Calculated properties

With r²SCAN+rVV10, we obtain for C12H12Br4CuN2 (P-1, no. 2) a G-modulus of 5.5 GPa, a modulus of elasticity in tension of 14.3 GPa, a Poisson ratio of 0.29, a ρ_calc of 2.49 g/cm3, a bulk modulus under hydrostatic loading of 11.2 GPa and a universal anisotropy of 3.9.
With r2SCAN, we obtain for Nb2N (Pnnm) a G-modulus of 131 GPa, a modulus of elasticity in tension of 338 GPa, a Poisson ratio of 0.29, a ρ_calc of 8.22 g/cm3, a bulk modulus under hydrostatic loading of 264 GPa and a universal anisotropy of 0.08. Experimentally, Nb2N (hexagonal close-packed, P63/mmc) has a density of 8.31 g/cm³.
Calculations on C8H8BF2LiN2O4 (P21/m) with r²SCAN+rVV10 yield a G-modulus of 7.1 GPa, a modulus of elasticity in tension of 18.6 GPa, a Poisson ratio of 0.31, a ρ_calc of 1.61 g/cm3, a bulk modulus under hydrostatic loading of 16.1 GPa and a universal anisotropy of 1.7.
Calculations on BaGa2Pt2Y (P-3m1, no. 164) with r2SCAN yield a G-modulus of 23.2 GPa, a modulus of elasticity in tension of 63.3 GPa, a Poisson ratio of 0.37, a ρ_calc of 9.00 g/cm3, a bulk modulus under hydrostatic loading of 75.0 GPa and a universal anisotropy of 0.41.
Calculations on AgNiSc2 (Fm-3m, no. 225) with r2SCAN yield a G-modulus of 33.3 GPa, a modulus of elasticity in tension of 90.0 GPa, a Poisson ratio of 0.35, a ρ_calc of 5.99 g/cm3, a bulk modulus under hydrostatic loading of 102 GPa and a universal anisotropy of 0.01.
With r2SCAN, we obtain for Mo5NbV6 (Cmmm, no. 65) a G-modulus of 45.2 GPa, a modulus of elasticity in tension of 127 GPa, a Poisson ratio of 0.41, a ρ_calc of 8.39 g/cm3, a bulk modulus under hydrostatic loading of 225 GPa and a universal anisotropy of 2.6.
With r²SCAN+rVV10, we obtain for Br2NbSe2 (P-1, no. 2) a G-modulus of 15.9 GPa, a modulus of elasticity in tension of 39.9 GPa, a Poisson ratio of 0.26, a ρ_calc of 5.23 g/cm3, a bulk modulus under hydrostatic loading of 22.4 GPa and a universal anisotropy of 4.1.
With r2SCAN, we obtain for CaZn2In2 (I4/mmm) a G-modulus of 28.0 GPa, a modulus of elasticity in tension of 72.0 GPa, a Poisson ratio of 0.29, a ρ_calc of 5.97 g/cm3, a bulk modulus under hydrostatic loading of 55.5 GPa and a universal anisotropy of 0.25.
With r2SCAN, we obtain for HT-TiPtGe (Pnma) a G-modulus of 80.2 GPa, a modulus of elasticity in tension of 210 GPa, a Poisson ratio of 0.31, a ρ_calc of 11.2 g/cm3, a bulk modulus under hydrostatic loading of 185 GPa and a universal anisotropy of 0.14.
Calculations on Al3LaRu (P6_3/mmc, no. 194) with r2SCAN yield a G-modulus of 58.6 GPa, a modulus of elasticity in tension of 145 GPa, a Poisson ratio of 0.24, a ρ_calc of 5.23 g/cm3, a bulk modulus under hydrostatic loading of 92.3 GPa and a universal anisotropy of 0.19.
With r2SCAN, we obtain for Ge4La2Rh3Zn (P-4m2, no. 115) a G-modulus of 33.2 GPa, a modulus of elasticity in tension of 91.3 GPa, a Poisson ratio of 0.38, a ρ_calc of 8.27 g/cm3, a bulk modulus under hydrostatic loading of 124 GPa and a universal anisotropy of 0.89.
With r2SCAN, we obtain for Ca2La3Ru (Immm, no. 71) a G-modulus of 11.8 GPa, a modulus of elasticity in tension of 30.0 GPa, a Poisson ratio of 0.27, a ρ_calc of 4.34 g/cm3, a bulk modulus under hydrostatic loading of 20.8 GPa and a universal anisotropy of 0.61.